Computed values

Ga6P2As3Sb in P3m1, neutral As-on-P antisite (site 1 of 2), 36-atom cell, from the pure elements by DFT-LDA (remark: doubtful: it includes the strain energy of another functional's geometry) → formation energy E_f 0.05 eV
Ga2Al4PAs5 in P3m1 by PBEsol0 → calculated widest gap in the density of states around EF 2.532 eV, calculated E_LUMO − E_HOMO 2.532 eV